Relaxed structures from a DFT study of an adlayer of CH3CH(CH2)CH3 on Al-terminated D023-ZrAl3(110)

They can include metastable forms and reference structures, such as a clean host or a free molecule. Learned potentials proposed many of the starting structures, and made any amorphous part.

A slab (Al66C4H9Zr18), relaxed in rev-vdW-DF2 with the first 48 atoms held:
97
Lattice="12.1265 0 0 -0.2084 12.1247 0 0 0 27.5" pbc="T T F"
Al 6.063 0 6
Al 0.993 1.01 6
Al 8.05 2.021 6
Al 2.979 3.031 6
Al 10.036 4.042 6
Al 4.966 5.052 6
Al -0.104 6.062 6
Al 6.952 7.073 6
Al 1.882 8.083 6
Al 8.938 9.094 6
Al 3.869 10.104 6
Al 10.925 11.114 6
Al 3.529 0.505 7.417
Zr 10.662 1.439 7.417
Zr 5.437 2.602 7.417
Al 0.444 3.537 7.417
Al 7.502 4.546 7.417
Zr 2.508 5.481 7.417
Zr 9.41 6.644 7.417
Al 4.416 7.579 7.417
Al 11.474 8.588 7.417
Zr 6.481 9.523 7.417
Zr 1.256 10.685 7.417
Al 8.389 11.62 7.417
Al 6.063 0 8.834
Al 0.993 1.01 8.834
Al 8.05 2.021 8.834
Al 2.979 3.031 8.834
Al 10.036 4.042 8.834
Al 4.966 5.052 8.834
Al -0.104 6.062 8.834
Al 6.952 7.073 8.834
Al 1.882 8.083 8.834
Al 8.938 9.094 8.834
Al 3.869 10.104 8.834
Al 10.925 11.114 8.834
Zr 3.451 0.581 10.25
Al 10.584 1.516 10.25
Al 5.515 2.525 10.25
Zr 0.522 3.46 10.25
Zr 7.423 4.623 10.25
Al 2.43 5.558 10.25
Al 9.488 6.567 10.25
Zr 4.495 7.502 10.25
Zr 11.396 8.665 10.25
Al 6.403 9.599 10.25
Al 1.334 10.608 10.25
Zr 8.467 11.543 10.25
Al 8.046 2.02 11.585
Al 10.034 4.045 11.585
Al 12.017 6.062 11.587
Al 1.883 8.079 11.584
Al 3.872 10.103 11.586
Al 5.855 12.118 11.589
Al 1.013 1.031 11.722
Al 2.967 3.018 11.72
Al 4.978 5.063 11.72
Al 6.942 7.062 11.713
Al 8.959 9.117 11.744
Al 10.933 11.122 11.677
Zr 10.65 1.459 13.043
Zr 5.445 2.584 13.048
Zr 2.492 5.486 13.046
Zr 6.474 9.515 13.043
Zr 1.279 10.673 13.037
Zr 9.402 6.645 13.056
Al 3.475 0.559 13.419
Al 0.503 3.479 13.423
Al 7.437 4.598 13.405
Al 4.47 7.512 13.407
Al 11.362 8.684 13.435
Al 8.478 11.513 13.408
Al 8.046 2.014 14.235
Al 10.032 4.057 14.234
Al 12.011 6.08 14.234
Al 1.871 8.081 14.231
Al 3.884 10.096 14.235
Al 5.873 12.105 14.239
Al 1.014 1.024 14.539
Al 2.968 3.016 14.536
Al 4.97 5.054 14.527
Al 6.927 7.041 14.51
Al 10.981 11.169 14.455
Al 8.915 9.081 14.817
H 11.6 8.706 16.556
H 9.8 6.858 16.811
C 8.899 9.552 16.797
H 9.06 10.642 16.891
H 7.838 9.389 17.067
C 11.287 9.093 17.543
H 11.499 10.175 17.561
C 9.539 7.3 17.788
C 9.805 8.806 17.79
H 8.476 7.08 17.978
H 11.922 8.613 18.304
H 10.135 6.787 18.56
H 9.566 9.184 18.804

A slab (Al66C4H9Zr18), relaxed in rev-vdW-DF2 with the first 48 atoms held:
97
Lattice="12.1265 0 0 -0.2084 12.1247 0 0 0 27.5" pbc="T T F"
Al 6.063 0 6
Al 0.993 1.01 6
Al 8.05 2.021 6
Al 2.979 3.031 6
Al 10.036 4.042 6
Al 4.966 5.052 6
Al -0.104 6.062 6
Al 6.952 7.073 6
Al 1.882 8.083 6
Al 8.938 9.094 6
Al 3.869 10.104 6
Al 10.925 11.114 6
Al 3.529 0.505 7.417
Zr 10.662 1.439 7.417
Zr 5.437 2.602 7.417
Al 0.444 3.537 7.417
Al 7.502 4.546 7.417
Zr 2.508 5.481 7.417
Zr 9.41 6.644 7.417
Al 4.416 7.579 7.417
Al 11.474 8.588 7.417
Zr 6.481 9.523 7.417
Zr 1.256 10.685 7.417
Al 8.389 11.62 7.417
Al 6.063 0 8.834
Al 0.993 1.01 8.834
Al 8.05 2.021 8.834
Al 2.979 3.031 8.834
Al 10.036 4.042 8.834
Al 4.966 5.052 8.834
Al -0.104 6.062 8.834
Al 6.952 7.073 8.834
Al 1.882 8.083 8.834
Al 8.938 9.094 8.834
Al 3.869 10.104 8.834
Al 10.925 11.114 8.834
Zr 3.451 0.581 10.25
Al 10.584 1.516 10.25
Al 5.515 2.525 10.25
Zr 0.522 3.46 10.25
Zr 7.423 4.623 10.25
Al 2.43 5.558 10.25
Al 9.488 6.567 10.25
Zr 4.495 7.502 10.25
Zr 11.396 8.665 10.25
Al 6.403 9.599 10.25
Al 1.334 10.608 10.25
Zr 8.467 11.543 10.25
Al 6.062 0.002 11.585
Al 8.044 2.02 11.586
Al 10.037 4.037 11.582
Al -0.102 6.061 11.585
Al 1.88 8.077 11.587
Al 3.865 10.102 11.585
Al 1.004 1.02 11.72
Al 2.969 3.018 11.715
Al 4.983 5.073 11.743
Al 6.959 7.08 11.678
Al 8.958 9.114 11.723
Al 10.913 11.101 11.72
Zr 10.645 1.444 13.046
Zr 2.498 5.473 13.042
Zr 9.43 6.632 13.04
Zr 6.47 9.541 13.043
Zr 1.263 10.667 13.047
Zr 5.431 2.597 13.05
Al 3.463 0.556 13.405
Al 0.496 3.469 13.407
Al 7.387 4.644 13.434
Al 4.509 7.469 13.413
Al 11.419 8.642 13.417
Al 8.448 11.562 13.419
Al 6.058 0.013 14.233
Al 8.035 2.036 14.232
Al 10.024 4.038 14.228
Al -0.092 6.054 14.233
Al 1.901 8.063 14.236
Al 3.866 10.094 14.235
Al 0.997 1.013 14.527
Al 2.952 3.001 14.516
Al 7.015 7.138 14.473
Al 8.96 9.11 14.539
Al 10.913 11.099 14.535
Al 4.931 5.019 14.791
H 7.522 4.333 16.52
H 6.815 6.744 16.644
C 5.03 5.508 16.75
H 4.257 6.289 16.873
H 4.673 4.631 17.325
C 6.357 5.986 17.346
C 7.365 4.847 17.482
H 8.341 5.207 17.842
H 6.989 4.1 18.201
H 5.5 7.59 18.554
C 6.173 6.728 18.672
H 7.135 7.091 19.07
H 5.728 6.053 19.421

A slab (Al66C4H9Zr18), relaxed in rev-vdW-DF2 with the first 48 atoms held:
97
Lattice="12.1265 0 0 -0.2084 12.1247 0 0 0 27.5" pbc="T T F"
Al 6.063 0 6
Al 0.993 1.01 6
Al 8.05 2.021 6
Al 2.979 3.031 6
Al 10.036 4.042 6
Al 4.966 5.052 6
Al -0.104 6.062 6
Al 6.952 7.073 6
Al 1.882 8.083 6
Al 8.938 9.094 6
Al 3.869 10.104 6
Al 10.925 11.114 6
Al 3.529 0.505 7.417
Zr 10.662 1.439 7.417
Zr 5.437 2.602 7.417
Al 0.444 3.537 7.417
Al 7.502 4.546 7.417
Zr 2.508 5.481 7.417
Zr 9.41 6.644 7.417
Al 4.416 7.579 7.417
Al 11.474 8.588 7.417
Zr 6.481 9.523 7.417
Zr 1.256 10.685 7.417
Al 8.389 11.62 7.417
Al 6.063 0 8.834
Al 0.993 1.01 8.834
Al 8.05 2.021 8.834
Al 2.979 3.031 8.834
Al 10.036 4.042 8.834
Al 4.966 5.052 8.834
Al -0.104 6.062 8.834
Al 6.952 7.073 8.834
Al 1.882 8.083 8.834
Al 8.938 9.094 8.834
Al 3.869 10.104 8.834
Al 10.925 11.114 8.834
Zr 3.451 0.581 10.25
Al 10.584 1.516 10.25
Al 5.515 2.525 10.25
Zr 0.522 3.46 10.25
Zr 7.423 4.623 10.25
Al 2.43 5.558 10.25
Al 9.488 6.567 10.25
Zr 4.495 7.502 10.25
Zr 11.396 8.665 10.25
Al 6.403 9.599 10.25
Al 1.334 10.608 10.25
Zr 8.467 11.543 10.25
Al 8.053 2.02 11.586
Al 10.036 4.035 11.588
Al 12.019 6.061 11.585
Al 1.88 8.086 11.585
Al 3.863 10.104 11.586
Al 5.856 12.12 11.584
Al 1.013 1.033 11.743
Al 2.987 3.038 11.677
Al 4.985 5.072 11.722
Al 6.94 7.059 11.72
Al 8.95 9.104 11.72
Al 10.915 11.103 11.712
Zr 10.655 1.432 13.043
Zr 5.459 2.589 13.039
Zr 2.496 5.499 13.043
Zr 9.417 6.625 13.048
Zr 6.464 9.527 13.046
Zr 1.248 10.685 13.054
Al 3.416 0.6 13.433
Al 0.533 3.428 13.411
Al 7.447 4.6 13.419
Al 4.475 7.52 13.423
Al 11.409 8.639 13.406
Al 8.441 11.553 13.405
Al 8.065 2.012 14.235
Al 10.054 4.021 14.239
Al 12.019 6.055 14.235
Al 1.878 8.098 14.234
Al 3.856 10.12 14.233
Al 5.843 12.121 14.231
Al 3.034 3.085 14.456
Al 4.986 5.066 14.539
Al 6.941 7.057 14.536
Al 8.942 9.096 14.527
Al 10.897 11.083 14.508
Al 0.97 0.994 14.816
H 3.601 0.408 16.551
C 0.974 1.453 16.798
H 1.464 10.82 16.795
H 1.213 2.528 16.908
H 12.028 1.365 17.061
C 3.319 0.809 17.54
H 3.611 1.872 17.565
C 1.819 0.633 17.786
C 1.231 11.275 17.773
H 0.154 11.134 17.957
H 3.916 0.278 18.298
H 1.784 10.715 18.544
H 1.608 1.019 18.803

A slab (Al66C4H9Zr18), relaxed in rev-vdW-DF2 with the first 48 atoms held:
97
Lattice="12.1265 0 0 -0.2084 12.1247 0 0 0 27.5" pbc="T T F"
Al 6.063 0 6
Al 0.993 1.01 6
Al 8.05 2.021 6
Al 2.979 3.031 6
Al 10.036 4.042 6
Al 4.966 5.052 6
Al -0.104 6.062 6
Al 6.952 7.073 6
Al 1.882 8.083 6
Al 8.938 9.094 6
Al 3.869 10.104 6
Al 10.925 11.114 6
Al 3.529 0.505 7.417
Zr 10.662 1.439 7.417
Zr 5.437 2.602 7.417
Al 0.444 3.537 7.417
Al 7.502 4.546 7.417
Zr 2.508 5.481 7.417
Zr 9.41 6.644 7.417
Al 4.416 7.579 7.417
Al 11.474 8.588 7.417
Zr 6.481 9.523 7.417
Zr 1.256 10.685 7.417
Al 8.389 11.62 7.417
Al 6.063 0 8.834
Al 0.993 1.01 8.834
Al 8.05 2.021 8.834
Al 2.979 3.031 8.834
Al 10.036 4.042 8.834
Al 4.966 5.052 8.834
Al -0.104 6.062 8.834
Al 6.952 7.073 8.834
Al 1.882 8.083 8.834
Al 8.938 9.094 8.834
Al 3.869 10.104 8.834
Al 10.925 11.114 8.834
Zr 3.451 0.581 10.25
Al 10.584 1.516 10.25
Al 5.515 2.525 10.25
Zr 0.522 3.46 10.25
Zr 7.423 4.623 10.25
Al 2.43 5.558 10.25
Al 9.488 6.567 10.25
Zr 4.495 7.502 10.25
Zr 11.396 8.665 10.25
Al 6.403 9.599 10.25
Al 1.334 10.608 10.25
Zr 8.467 11.543 10.25
Al 8.046 2.021 11.585
Al 10.035 4.045 11.587
Al 12.017 6.063 11.587
Al 1.883 8.079 11.582
Al 3.872 10.103 11.585
Al 5.855 12.119 11.588
Al 1.012 1.031 11.722
Al 2.966 3.018 11.72
Al 4.977 5.062 11.72
Al 6.941 7.061 11.714
Al 8.958 9.115 11.743
Al 10.932 11.121 11.679
Zr 10.65 1.46 13.043
Zr 5.443 2.584 13.047
Zr 2.49 5.487 13.047
Zr 6.474 9.515 13.044
Zr 1.278 10.673 13.039
Zr 9.401 6.642 13.053
Al 3.473 0.56 13.42
Al 0.501 3.481 13.422
Al 7.435 4.596 13.403
Al 4.471 7.511 13.408
Al 11.366 8.681 13.42
Al 8.479 11.515 13.417
Al 8.046 2.014 14.234
Al 10.029 4.059 14.237
Al 12.005 6.08 14.235
Al 1.873 8.08 14.229
Al 3.884 10.096 14.235
Al 5.871 12.106 14.238
Al 1.011 1.026 14.539
Al 2.967 3.017 14.537
Al 4.969 5.053 14.527
Al 6.927 7.039 14.514
Al 10.978 11.166 14.46
Al 8.925 9.087 14.794
H 11.572 8.411 16.449
C 8.98 9.346 16.799
H 7.906 9.359 17.069
H 9.369 10.342 17.085
H 9.457 7.267 17.164
C 11.231 8.427 17.498
C 9.714 8.256 17.596
H 11.539 9.395 17.931
H 11.765 7.63 18.039
C 9.273 8.249 19.065
H 8.189 8.079 19.153
H 9.501 9.216 19.54
H 9.79 7.46 19.635

A slab (Al66C4H9Zr18), relaxed in rev-vdW-DF2 with the first 48 atoms held:
97
Lattice="12.1265 0 0 -0.2084 12.1247 0 0 0 27.5" pbc="T T F"
Al 6.063 0 6
Al 0.993 1.01 6
Al 8.05 2.021 6
Al 2.979 3.031 6
Al 10.036 4.042 6
Al 4.966 5.052 6
Al -0.104 6.062 6
Al 6.952 7.073 6
Al 1.882 8.083 6
Al 8.938 9.094 6
Al 3.869 10.104 6
Al 10.925 11.114 6
Al 3.529 0.505 7.417
Zr 10.662 1.439 7.417
Zr 5.437 2.602 7.417
Al 0.444 3.537 7.417
Al 7.502 4.546 7.417
Zr 2.508 5.481 7.417
Zr 9.41 6.644 7.417
Al 4.416 7.579 7.417
Al 11.474 8.588 7.417
Zr 6.481 9.523 7.417
Zr 1.256 10.685 7.417
Al 8.389 11.62 7.417
Al 6.063 0 8.834
Al 0.993 1.01 8.834
Al 8.05 2.021 8.834
Al 2.979 3.031 8.834
Al 10.036 4.042 8.834
Al 4.966 5.052 8.834
Al -0.104 6.062 8.834
Al 6.952 7.073 8.834
Al 1.882 8.083 8.834
Al 8.938 9.094 8.834
Al 3.869 10.104 8.834
Al 10.925 11.114 8.834
Zr 3.451 0.581 10.25
Al 10.584 1.516 10.25
Al 5.515 2.525 10.25
Zr 0.522 3.46 10.25
Zr 7.423 4.623 10.25
Al 2.43 5.558 10.25
Al 9.488 6.567 10.25
Zr 4.495 7.502 10.25
Zr 11.396 8.665 10.25
Al 6.403 9.599 10.25
Al 1.334 10.608 10.25
Zr 8.467 11.543 10.25
Al 8.046 2.022 11.584
Al 10.035 4.045 11.586
Al 12.016 6.062 11.588
Al 1.881 8.08 11.585
Al 3.872 10.102 11.586
Al 5.855 12.118 11.587
Al 1.014 1.03 11.722
Al 2.966 3.018 11.72
Al 4.976 5.064 11.72
Al 6.941 7.062 11.713
Al 8.962 9.113 11.744
Al 10.932 11.122 11.677
Zr 10.65 1.461 13.037
Zr 5.442 2.585 13.046
Zr 2.49 5.488 13.048
Zr 9.403 6.635 13.041
Zr 1.276 10.673 13.043
Zr 6.483 9.514 13.057
Al 3.47 0.562 13.424
Al 0.499 3.483 13.419
Al 7.434 4.598 13.407
Al 4.469 7.514 13.404
Al 11.367 8.673 13.406
Al 8.49 11.507 13.442
Al 8.048 2.008 14.232
Al 10.027 4.056 14.235
Al 12.002 6.079 14.239
Al 1.876 8.079 14.235
Al 3.885 10.1 14.235
Al 5.874 12.113 14.235
Al 1.007 1.03 14.539
Al 2.965 3.019 14.536
Al 4.968 5.056 14.527
Al 6.92 7.046 14.509
Al 10.979 11.168 14.457
Al 8.932 9.064 14.82
H 8.634 11.743 16.6
C 9.403 9.009 16.799
H 6.743 9.989 16.831
H 10.499 9.132 16.888
H 9.206 7.95 17.056
C 9.029 11.4 17.573
H 10.119 11.571 17.574
C 7.178 9.711 17.807
C 8.693 9.927 17.805
H 6.923 8.655 17.993
H 8.59 12.043 18.353
H 6.688 10.321 18.581
H 9.066 9.662 18.816

A slab (Al66C8H18Zr18), relaxed in rev-vdW-DF2 with the first 48 atoms held:
110
Lattice="12.1265 0 0 -0.2084 12.1247 0 0 0 27.5" pbc="T T F"
Al 6.063 0 6
Al 0.993 1.01 6
Al 8.05 2.021 6
Al 2.979 3.031 6
Al 10.036 4.042 6
Al 4.966 5.052 6
Al -0.104 6.062 6
Al 6.952 7.073 6
Al 1.882 8.083 6
Al 8.938 9.094 6
Al 3.869 10.104 6
Al 10.925 11.114 6
Al 3.529 0.505 7.417
Zr 10.662 1.439 7.417
Zr 5.437 2.602 7.417
Al 0.444 3.537 7.417
Al 7.502 4.546 7.417
Zr 2.508 5.481 7.417
Zr 9.41 6.644 7.417
Al 4.416 7.579 7.417
Al 11.474 8.588 7.417
Zr 6.481 9.523 7.417
Zr 1.256 10.685 7.417
Al 8.389 11.62 7.417
Al 6.063 0 8.834
Al 0.993 1.01 8.834
Al 8.05 2.021 8.834
Al 2.979 3.031 8.834
Al 10.036 4.042 8.834
Al 4.966 5.052 8.834
Al -0.104 6.062 8.834
Al 6.952 7.073 8.834
Al 1.882 8.083 8.834
Al 8.938 9.094 8.834
Al 3.869 10.104 8.834
Al 10.925 11.114 8.834
Zr 3.451 0.581 10.25
Al 10.584 1.516 10.25
Al 5.515 2.525 10.25
Zr 0.522 3.46 10.25
Zr 7.423 4.623 10.25
Al 2.43 5.558 10.25
Al 9.488 6.567 10.25
Zr 4.495 7.502 10.25
Zr 11.396 8.665 10.25
Al 6.403 9.599 10.25
Al 1.334 10.608 10.25
Zr 8.467 11.543 10.25
Al 8.049 2.017 11.583
Al 10.034 4.038 11.585
Al 12.012 6.064 11.584
Al 1.881 8.083 11.582
Al 3.866 10.102 11.588
Al 5.854 12.115 11.588
Al 1.023 1.038 11.747
Al 2.988 3.039 11.673
Al 4.986 5.07 11.724
Al 6.943 7.064 11.713
Al 8.958 9.117 11.747
Al 10.935 11.125 11.668
Zr 10.657 1.442 13.045
Zr 5.455 2.579 13.045
Zr 2.486 5.5 13.038
Zr 6.465 9.516 13.044
Zr 1.262 10.674 13.031
Zr 9.401 6.635 13.053
Al 3.425 0.584 13.418
Al 0.533 3.431 13.433
Al 7.439 4.596 13.412
Al 4.464 7.52 13.408
Al 11.363 8.669 13.409
Al 8.466 11.513 13.395
Al 8.059 2.011 14.231
Al 10.047 4.044 14.23
Al 12.008 6.066 14.229
Al 1.865 8.095 14.229
Al 3.864 10.113 14.237
Al 5.864 12.102 14.238
Al 3.026 3.08 14.447
Al 10.957 11.145 14.42
Al 4.974 5.066 14.528
Al 6.922 7.042 14.508
Al 0.982 0.994 14.813
Al 8.916 9.071 14.802
H 0.315 3.626 16.526
H 11.619 8.603 16.518
C 1.421 1.024 16.801
H 10.775 1.644 16.77
H 9.755 6.825 16.783
C 8.951 9.553 16.78
H 2.489 1.287 16.92
H 9.155 10.636 16.873
H 7.886 9.433 17.061
H 1.148 12.077 17.072
C 0.718 3.36 17.52
H 1.773 3.676 17.548
C 11.327 9.005 17.505
H 11.577 10.079 17.514
C 11.226 1.446 17.758
C 0.574 1.858 17.776
C 9.518 7.275 17.763
C 9.838 8.772 17.764
H 11.106 0.371 17.969
H 8.45 7.091 17.963
H 0.168 3.951 18.27
H 11.95 8.508 18.265
H 10.646 2.004 18.51
H 10.104 6.741 18.528
H 0.958 1.664 18.798
H 9.619 9.156 18.781

A slab (Al66C8H18Zr18), relaxed in rev-vdW-DF2 with the first 48 atoms held:
110
Lattice="12.1265 0 0 -0.2084 12.1247 0 0 0 27.5" pbc="T T F"
Al 6.063 0 6
Al 0.993 1.01 6
Al 8.05 2.021 6
Al 2.979 3.031 6
Al 10.036 4.042 6
Al 4.966 5.052 6
Al -0.104 6.062 6
Al 6.952 7.073 6
Al 1.882 8.083 6
Al 8.938 9.094 6
Al 3.869 10.104 6
Al 10.925 11.114 6
Al 3.529 0.505 7.417
Zr 10.662 1.439 7.417
Zr 5.437 2.602 7.417
Al 0.444 3.537 7.417
Al 7.502 4.546 7.417
Zr 2.508 5.481 7.417
Zr 9.41 6.644 7.417
Al 4.416 7.579 7.417
Al 11.474 8.588 7.417
Zr 6.481 9.523 7.417
Zr 1.256 10.685 7.417
Al 8.389 11.62 7.417
Al 6.063 0 8.834
Al 0.993 1.01 8.834
Al 8.05 2.021 8.834
Al 2.979 3.031 8.834
Al 10.036 4.042 8.834
Al 4.966 5.052 8.834
Al -0.104 6.062 8.834
Al 6.952 7.073 8.834
Al 1.882 8.083 8.834
Al 8.938 9.094 8.834
Al 3.869 10.104 8.834
Al 10.925 11.114 8.834
Zr 3.451 0.581 10.25
Al 10.584 1.516 10.25
Al 5.515 2.525 10.25
Zr 0.522 3.46 10.25
Zr 7.423 4.623 10.25
Al 2.43 5.558 10.25
Al 9.488 6.567 10.25
Zr 4.495 7.502 10.25
Zr 11.396 8.665 10.25
Al 6.403 9.599 10.25
Al 1.334 10.608 10.25
Zr 8.467 11.543 10.25
Al 8.04 2.022 11.583
Al 10.035 4.041 11.583
Al 12.019 6.06 11.588
Al 1.882 8.073 11.587
Al 3.868 10.101 11.581
Al 5.854 12.121 11.585
Al 1.012 1.029 11.723
Al 2.97 3.023 11.711
Al 4.985 5.075 11.746
Al 6.96 7.08 11.673
Al 8.966 9.12 11.745
Al 10.933 11.121 11.678
Zr 10.641 1.458 13.041
Zr 5.428 2.592 13.05
Zr 2.492 5.474 13.045
Zr 9.414 6.633 13.035
Zr 6.474 9.524 13.039
Zr 1.277 10.664 13.041
Al 3.467 0.555 13.414
Al 0.489 3.48 13.407
Al 7.388 4.626 13.413
Al 4.499 7.465 13.409
Al 11.374 8.669 13.423
Al 8.474 11.52 13.428
Al 6.071 0.001 14.23
Al 8.032 2.025 14.228
Al 10.017 4.053 14.23
Al 12.019 6.073 14.237
Al 1.892 8.062 14.236
Al 3.879 10.091 14.227
Al 6.988 7.102 14.437
Al 1.003 1.023 14.526
Al 2.946 3.003 14.504
Al 10.972 11.159 14.452
Al 4.944 5.018 14.809
Al 8.933 9.098 14.78
H 7.411 3.998 16.544
H 6.509 9.881 16.674
H 5.233 2.637 16.829
C 5.015 5.487 16.79
C 9.178 9.147 16.786
H 5.427 6.507 16.906
H 3.941 5.579 17.045
H 7.621 7.66 16.989
H 10.098 8.562 16.977
H 9.375 10.171 17.153
C 7.213 4.44 17.537
H 7.697 5.429 17.562
C 7.995 8.545 17.559
C 6.836 9.536 17.669
C 5.071 3.148 17.794
C 5.707 4.54 17.786
H 3.984 3.202 17.967
H 5.967 9.087 18.175
H 7.146 10.423 18.247
H 7.702 3.803 18.29
H 5.508 2.515 18.582
H 5.57 4.971 18.799
H 9.212 7.279 18.86
C 8.412 8.031 18.941
H 7.563 7.573 19.473
H 8.792 8.861 19.559

A slab (Al66C8H18Zr18), relaxed in rev-vdW-DF2 with the first 48 atoms held:
110
Lattice="12.1265 0 0 -0.2084 12.1247 0 0 0 27.5" pbc="T T F"
Al 6.063 0 6
Al 0.993 1.01 6
Al 8.05 2.021 6
Al 2.979 3.031 6
Al 10.036 4.042 6
Al 4.966 5.052 6
Al -0.104 6.062 6
Al 6.952 7.073 6
Al 1.882 8.083 6
Al 8.938 9.094 6
Al 3.869 10.104 6
Al 10.925 11.114 6
Al 3.529 0.505 7.417
Zr 10.662 1.439 7.417
Zr 5.437 2.602 7.417
Al 0.444 3.537 7.417
Al 7.502 4.546 7.417
Zr 2.508 5.481 7.417
Zr 9.41 6.644 7.417
Al 4.416 7.579 7.417
Al 11.474 8.588 7.417
Zr 6.481 9.523 7.417
Zr 1.256 10.685 7.417
Al 8.389 11.62 7.417
Al 6.063 0 8.834
Al 0.993 1.01 8.834
Al 8.05 2.021 8.834
Al 2.979 3.031 8.834
Al 10.036 4.042 8.834
Al 4.966 5.052 8.834
Al -0.104 6.062 8.834
Al 6.952 7.073 8.834
Al 1.882 8.083 8.834
Al 8.938 9.094 8.834
Al 3.869 10.104 8.834
Al 10.925 11.114 8.834
Zr 3.451 0.581 10.25
Al 10.584 1.516 10.25
Al 5.515 2.525 10.25
Zr 0.522 3.46 10.25
Zr 7.423 4.623 10.25
Al 2.43 5.558 10.25
Al 9.488 6.567 10.25
Zr 4.495 7.502 10.25
Zr 11.396 8.665 10.25
Al 6.403 9.599 10.25
Al 1.334 10.608 10.25
Zr 8.467 11.543 10.25
Al 8.04 2.023 11.584
Al 10.035 4.041 11.582
Al 12.019 6.061 11.588
Al 1.881 8.073 11.588
Al 3.867 10.1 11.583
Al 5.853 12.121 11.585
Al 1.012 1.029 11.724
Al 2.97 3.022 11.713
Al 4.985 5.075 11.747
Al 6.963 7.083 11.668
Al 8.968 9.121 11.747
Al 10.933 11.122 11.673
Zr 10.639 1.458 13.039
Zr 2.492 5.473 13.044
Zr 9.415 6.631 13.032
Zr 6.475 9.524 13.044
Zr 1.273 10.662 13.045
Zr 5.428 2.592 13.053
Al 3.466 0.553 13.412
Al 0.49 3.478 13.408
Al 7.39 4.625 13.408
Al 4.494 7.469 13.397
Al 11.369 8.667 13.42
Al 8.477 11.513 13.433
Al 6.073 0.001 14.229
Al 8.034 2.023 14.228
Al 10.019 4.052 14.229
Al 12.018 6.071 14.237
Al 1.891 8.059 14.237
Al 3.877 10.093 14.231
Al 6.984 7.102 14.421
Al 10.971 11.163 14.448
Al 1.002 1.023 14.529
Al 2.948 3 14.507
Al 4.944 5.026 14.801
Al 8.924 9.078 14.815
H 7.602 4.419 16.516
H 8.112 11.653 16.531
H 5.653 2.738 16.794
C 4.991 5.506 16.78
C 9.367 9.122 16.802
H 6.56 9.582 16.789
H 5.246 6.579 16.878
H 10.419 9.443 16.923
H 3.921 5.438 17.056
H 9.362 8.047 17.068
C 7.335 4.835 17.505
H 7.644 5.893 17.515
C 8.53 11.412 17.525
H 9.564 11.792 17.553
C 5.437 3.205 17.77
C 5.836 4.682 17.765
C 7.03 9.404 17.771
C 8.477 9.905 17.782
H 4.36 3.08 17.968
H 6.978 8.323 17.977
H 7.931 4.302 18.262
H 7.945 11.969 18.275
H 5.991 2.644 18.54
H 6.424 9.922 18.532
H 5.639 5.081 18.782
H 8.877 9.733 18.801

A slab (Al66C8H18Zr18), relaxed in rev-vdW-DF2 with the first 48 atoms held:
110
Lattice="12.1265 0 0 -0.2084 12.1247 0 0 0 27.5" pbc="T T F"
Al 6.063 0 6
Al 0.993 1.01 6
Al 8.05 2.021 6
Al 2.979 3.031 6
Al 10.036 4.042 6
Al 4.966 5.052 6
Al -0.104 6.062 6
Al 6.952 7.073 6
Al 1.882 8.083 6
Al 8.938 9.094 6
Al 3.869 10.104 6
Al 10.925 11.114 6
Al 3.529 0.505 7.417
Zr 10.662 1.439 7.417
Zr 5.437 2.602 7.417
Al 0.444 3.537 7.417
Al 7.502 4.546 7.417
Zr 2.508 5.481 7.417
Zr 9.41 6.644 7.417
Al 4.416 7.579 7.417
Al 11.474 8.588 7.417
Zr 6.481 9.523 7.417
Zr 1.256 10.685 7.417
Al 8.389 11.62 7.417
Al 6.063 0 8.834
Al 0.993 1.01 8.834
Al 8.05 2.021 8.834
Al 2.979 3.031 8.834
Al 10.036 4.042 8.834
Al 4.966 5.052 8.834
Al -0.104 6.062 8.834
Al 6.952 7.073 8.834
Al 1.882 8.083 8.834
Al 8.938 9.094 8.834
Al 3.869 10.104 8.834
Al 10.925 11.114 8.834
Zr 3.451 0.581 10.25
Al 10.584 1.516 10.25
Al 5.515 2.525 10.25
Zr 0.522 3.46 10.25
Zr 7.423 4.623 10.25
Al 2.43 5.558 10.25
Al 9.488 6.567 10.25
Zr 4.495 7.502 10.25
Zr 11.396 8.665 10.25
Al 6.403 9.599 10.25
Al 1.334 10.608 10.25
Zr 8.467 11.543 10.25
Al 8.041 2.022 11.583
Al 10.035 4.041 11.583
Al 12.019 6.06 11.588
Al 1.882 8.073 11.587
Al 3.868 10.101 11.581
Al 5.854 12.121 11.585
Al 1.012 1.029 11.723
Al 2.97 3.023 11.711
Al 4.985 5.074 11.746
Al 6.961 7.08 11.673
Al 8.967 9.12 11.745
Al 10.933 11.121 11.678
Zr 10.641 1.458 13.041
Zr 5.428 2.592 13.05
Zr 2.493 5.473 13.045
Zr 9.414 6.633 13.035
Zr 6.474 9.523 13.039
Zr 1.278 10.664 13.041
Al 3.467 0.555 13.414
Al 0.489 3.48 13.407
Al 7.389 4.626 13.411
Al 4.5 7.464 13.41
Al 11.374 8.669 13.423
Al 8.474 11.519 13.428
Al 6.072 0 14.23
Al 8.033 2.025 14.228
Al 10.018 4.053 14.23
Al 12.019 6.073 14.237
Al 1.893 8.061 14.236
Al 3.879 10.091 14.227
Al 6.989 7.102 14.437
Al 1.003 1.023 14.526
Al 2.947 3.003 14.504
Al 10.973 11.159 14.452
Al 4.946 5.016 14.809
Al 8.934 9.098 14.78
H 7.43 4.005 16.533
H 6.515 9.896 16.676
H 5.259 2.632 16.82
C 5.027 5.481 16.791
C 9.181 9.151 16.786
H 5.437 6.503 16.907
H 7.616 7.671 16.994
H 10.097 8.563 16.977
H 3.955 5.571 17.051
H 9.382 10.175 17.15
C 7.232 4.442 17.528
H 7.712 5.432 17.558
C 7.995 8.556 17.562
C 6.841 9.552 17.671
C 5.097 3.139 17.786
C 5.726 4.534 17.781
H 4.01 3.187 17.963
H 5.97 9.108 18.179
H 7.156 10.439 18.247
H 7.726 3.803 18.278
H 5.539 2.506 18.572
H 5.59 4.961 18.796
H 9.208 7.288 18.865
C 8.412 8.043 18.945
H 7.561 7.589 19.478
H 8.795 8.873 19.56
